Na2Zn2GeSn (space group P-6m2), on the lattice of Sr2Zn2GeSn
functional: DFT (PBEsol)
average DOS within approximately ±0.2 eV of the Fermi level: 0.545 states/eV per atom
second-order elastic constant C11: 64.87 GPa
second-order elastic constant C12: 28.25 GPa
second-order elastic constant C13: 14.03 GPa
second-order elastic constant C33: 1.34 GPa
second-order elastic constant C44: 6.91 GPa

MgGa2HfO6 (space group R3)
functional: DFT (PBEsol)
V/N: 10 Å3/atom

Pt4Ni3Ga (space group I4/mmm)
functional: DFT (PBEsol)
total magnetic moment per atom: 0.3 μB per atom

C4H8N2O3 (space group P21), at p = 3 GPa
functional: HSE06+BSE
binding energy E_bind of the lowest momentum-direct exciton: 2.667 eV
lowest dipole-allowed exciton energy: 5.258 eV
index of refraction at 589 nm (excitons included): 1.761

AlTaN2O (space group P4mm), at p = 10 GPa
functional: HSE12s+SOC
theoretical band gap: 2.2 eV

RbAlP (space group C2/m), uniaxial ε_[010] = +1.6%, ε_⊥ = 0
functional: TASK
theoretical band gap: 1.4 eV

V2Cr2Al5 (space group Immm), +1% biaxial strain in the (001) plane
functional: DFT (r2SCAN)
V/N: 15 Å3/atom

CaLaGeSn (space group Amm2)
functional: DFT (PBEsol)
lowest optical phonon frequency at Γ (imaginary shown as negative): 78.87 cm⁻¹

Fe2Co3Pd4 (space group C2/m)
functional: DFT (r2SCAN)
V/N: 13 Å3/atom

ZrMo2S8 (space group C2/m)
functional: r²SCAN+rVV10
heat of formation: -0.7 eV atom⁻¹

TiNi3Au2 (space group Cmmm)
functional: DFT (PBEsol)
V/N: 13 Å3/atom

In8P3Sb5 (space group Cm), Cm-ordered, unlike-pair fraction 29%
functional: MS-B86bl
remark: doubtful: it includes the strain energy of another functional's geometry
energy relative to the Cm ordering with 54% unlike pairs: 6.756 meV atom⁻¹

WMo2TiSe8 (space group P3m1), +3.6% [11-20] uniaxial strain
functional: r²SCAN+D3(BJ)
V/N: 21 Å3/atom

ZrNbCAs (space group P-3m1), P-3m1-ordered, unlike-pair fraction 10%
functional: DFT (PBEsol)
V/N: 15 Å3/atom

PdAuSn (space group F-43m)
functional: SCAN
average DOS within approximately ±0.2 eV of the Fermi level: 0.454 states/eV per atom
mean Fermi speed: 9.735 10⁵ m/s

TiMnFe4 (space group F-43m)
functional: MS0
remark: doubtful: it includes the strain energy of another functional's geometry
heat of formation: -0.1 eV atom⁻¹

Al2SSe2 (space group Cc)
functional: DFT (r2SCAN)
V/N: 24 Å3/atom

Ni2PtAl3 (space group P3m1)
functional: HSE03
theoretical band gap: 0.0 eV

Cu2Al5 (space group R-3m), (0001) biaxial strain, ε = -1.6%
functional: DFT (PBEsol)
average DOS within approximately ±0.2 eV of the Fermi level: 0.322 states/eV per atom
E(ε) − E(0): 4.562 meV atom⁻¹
average in-plane normal stress (+ tensile, − compressive): -3.243 GPa

Mn3Cu (space group Pmmn), -2.25% [001] uniaxial strain
functional: mBEEF
remark: doubtful
theoretical band gap: 0.0 eV

Mn3Fe2Pd (space group P3m1)
functional: hybrid DFT (HSE06)
remark: not the ground state
average DOS within approximately ±0.2 eV of the Fermi level: 0.383 states/eV per atom
spin polarization P close to the Fermi level: -36.61 %
largest single-site spin moment (m_max): 4.278 μB

CsTaBr3 (space group P63/mmc)
functional: PET-MAD-S 1.6 (machine-learned potential)
K_0: 21 GPa

CrB-type ScSi (space group Cmcm), +3% biaxial strain in the (100) plane
functional: mBEEF
average DOS within approximately ±0.2 eV of the Fermi level: 0.534 states/eV per atom
mean Fermi speed: 4.286 10⁵ m/s
E(ε) − E(0): 18.35 meV atom⁻¹
average in-plane normal stress (+ tensile, − compressive): 5.802 GPa

W6CoMn2Ni3 (space group P4mm)
functional: DFT (PBEsol)
remark: doubtful
total magnetic moment per atom: 0.3 μB per atom

SnMoS4, atomically thin sheet, under an in-plane biaxial strain of +0.8%
functional: DFT (r2SCAN)
conduction band minimum below the vacuum level: 5.9 eV

SiSe2 (space group Ibam), at p = 4 GPa
functional: LAK
median energy of optical excitations: 6.684 eV

Sn2ZrPbO6 (space group P4mm), at 5 GPa
functional: DFT (PBEsol)
electron effective mass: 0.33 m_0

Mg4Pd3Cu (space group R-3m)
functional: DFT (PBEsol)
second-order elastic constant C33: 179.3 GPa
second-order elastic constant C44: 26.22 GPa
VRH Poisson's ratio: 0.364
v_L (polycrystal): 4.585 km/s
speed of sound (shear waves, polycrystal): 2.122 km/s
θ_D from elastic constants: 285.6 K

GeSe3 (space group P21/m), (001) biaxial strain, ε = -1.6%
functional: vdW-DF-C09
theoretical band gap: 0.0 eV
measured: GeSe3 (amorphous): optical gap = 2.04 eV (film, evaporated, as-deposited, Tauc plot)

GdCoGe3 (space group I4mm)
functional: SevenNet-l3i5 (machine-learned potential)
heat of formation: -0.6 eV atom⁻¹

Co3Ni2Si5 (space group P4/mmm)
functional: PET-OMat-S (machine-learned potential)
K_0: 192 GPa

ideal β-cristobalite SiO2
functional: hybrid DFT (HSE06)
theoretical band gap: 7.2 eV
measured: SiO2 (quartz, P3121): band gap = 9.0 eV (approximate)